r2SCAN+rVV10 predicts that a film of Fm-3m Pd(100) on Cmc2_1 Sr2Nb2O7(010), fit 2 (remark: this method failed a lab check: work of separation) has a work of separation of 0.856 J/m².

r2SCAN+rVV10 gives P-4m2 InGaSb2(112) [zincblende (110)] on C2/m BaBiO3(111) a work of separation of 1.37 J/m², a shortest distance across of 1.84 Å and an interface dipole of 0.236 eV.

r2SCAN+rVV10 gives a film of Fm-3m ThN(100) on Fm-3m Au(111) a work of separation of 2.70 J/m², a shortest distance across of 3.07 Å and a contact potential of -2.83 eV.

r2SCAN+rVV10 gives P63/mmc Ti(0001) on Fm-3m SrS(100), fit 2 (remark: this method failed a lab check: work of separation) a work of separation of 1.15 J/m².

r2SCAN+rVV10 predicts that a film of P6/mmm YB2(11-20) on P4/mmm Ba2Nb5O9(001) has a work of separation of 1.78 J/m², a shortest distance across of 2.22 Å and a contact potential of -0.0595 eV.

r2SCAN+rVV10 predicts that Fm-3m KF(100) on Fd-3m Si(110), fit 2 has a work of separation of 0.549 J/m², a shortest distance across of 1.70 Å and an interface dipole of -3.11 eV.

r2SCAN+rVV10 gives Im-3m Cr(100) on Cmcm LaRh(010), fit 2 a work of separation of 2.42 J/m², a shortest distance across of 2.65 Å and a contact potential of 0.900 eV.

r2SCAN+rVV10 gives a film of R-3m Ba3V2O8(0001) on Pbcn MgNb2O6(100) a work of separation of 1.69 J/m², a shortest distance across of 1.99 Å and an interface dipole of -1.27 eV.